B3LYP gives orthorhombic Cr7C3 a spin moment of Cr of 2.88 μB.